Calculated properties

bare In0.5Ga0.5As(110) surface, surface Ga atom (bonded to 3 As, and to Cl of the adsorbate; 0.4 Å below the adsorbate-free surface's top heavy atom) beside reacted Si2Cl6 (split into Cl5Si2 (on As) and Cl (on Ga)), θ = 0.69 nm⁻² by r2SCAN+rVV10 (remark: the alloy is an ordered stand-in; other products may be lower) -> d_min(Ga–As) 2.44 angstrom, length of the longest gallium–arsenic bond 2.57 angstrom, length of the Ga-Cl bond to the adsorbed species 2.20 angstrom